Computed values

Compound & Space group & Case & Theory & Result \\
\hline
SrPtAuIn & R3m & $\mathrm{V_{Sr}}^{0}$ defect, 32-atom cell & r2SCAN meta-GGA & average DOS within approximately ±0.4 eV of the Fermi level 0.385 states/eV per atom \\
TiMnCoPt & F-43m & Sc substituting for Ti, 1 in 8 & r2SCAN meta-GGA & average DOS within approximately ±0.4 eV of the Fermi level 0.439 states/eV per atom; spin polarization near E$_{F}$ 52.52 %; net spin magnetisation per cell 46.48 Bohr magnetons; largest local magnetic moment (spin contribution) 3.879 Bohr magnetons \\